Calculated properties

When BiSb₇Te₁₂ (R3m) (+2% (0001) biaxial strain) is calculated with HSE06 hybrid DFT (remark: doubtful: the step to a band edge, which was taken from another method's bands, may not hold here), the calculated band gap is 0.00 eV. We ran PET-OMAD-S+D3(BJ) (machine-learned potential) on AlB5N3P3 (Cm) and found that its shear modulus (Hill average) is 65.04 GPa, its Young's modulus (Hill average) is 163.8 GPa, its Poisson's ratio (Hill average) is 0.259, its longitudinal speed of sound in a polycrystal is 8.841 km/s, its transverse speed of sound in a polycrystal is 5.040 km/s and its elastic Debye temperature is 735.2 K. When YH3 (Fm-3m) (+1.2% biaxial strain in the (001) plane) is calculated with DFT (PBEsol), the density of states within about 0.2 eV of the Fermi level is 0.083 states/eV per atom, the energy relative to the unstrained cell is -0.039 meV/atom and the mean in-plane stress, positive in tension is 0.313 GPa. We ran DFT (PBE) on Sn3C2Ge (I-4m2) and found that its lowest optical phonon at the zone centre (negative if imaginary) is 61.22 cm⁻¹. When Ni3Nb (δ) is measured, the formation enthalpy is -130 kJ/mol. We ran DFT (PBEsol) on γ''-Ni₃Nb (I4/mmm) and found that its formation energy is -0.33 eV/atom. We ran r2SCAN meta-GGA on Sn₂N₂S (P6₃/mmc) (remark: doubtful: the cell is unstable against strain in DFT) and found that its elastic constant C11 is 151.8 GPa, its elastic constant C12 is 191.7 GPa, its elastic constant C13 is 94.70 GPa, its elastic constant C33 is 212.6 GPa and its elastic constant C44 is -41.66 GPa. We ran rev-vdW-DF2 on GeBiSbS4 (R3m) (+1% biaxial strain in the (0001) plane) (remark: doubtful: the gap is so narrow that the bands may be inverted) and found that its hole mass (harmonic mean over directions) is 0.633 m_e. We ran DFT (PBE) on ordered In₀.₆Ga₀.₄P (R3m) and found that its calculated smallest direct gap is 0.703 eV. When NbMnLi₂O₄ (Imma) is calculated with DFT (PBE), the volume is 10.1 Å³/atom. We ran DFT (PBEsol) on a sheet of CrTe2 (+0.8% uniaxial strain along a shortest lattice vector) and found that its work function is 5.09 eV. When NbMo3S4Se4 (P3m1) (+4.5% biaxial strain in the (0001) plane) is calculated with PBE+D3(BJ), the strain normal to the (0001) plane is -1.593 %. We ran DFT (PBE) on ordered ZnSe₀.₇₅Te₀.₂₅ (P3m1) and found that its volume is 25.0 Å³/atom. Experimentally, unstrained Nb3Ir (Pm-3n) has a density of 11.52 g/cm³. We ran r2SCAN meta-GGA on Nb3Ir (Pm-3n) (+1.2% biaxial strain in the (001) plane) and found that its density is 11.28 g/cm³, its mean distance to the nearest neighbour is 2.658 Å, its shortest distance from Ir to its first shell of neighbours is 2.869 Å, its longest distance from Ir to its first shell of neighbours is 2.912 Å and its strain normal to the (001) plane is -0.662 %. When Fe3CoPt3Ni5 (Pmmm) is calculated with EAM (force field) (remark: without LO-TO splitting), the highest zone-center phonon is 293 cm-1. We ran r2SCAN meta-GGA on GaIn2AlO6 (R3) and found that its hole mass (harmonic mean over directions) is 1.905 m_e. We ran DFT (PBEsol) on Ir2CoAl3 (C2/m) and found that its shortest distance from Al to its first shell of neighbours is 2.482 Å and its longest distance from Al to its first shell of neighbours is 3.077 Å.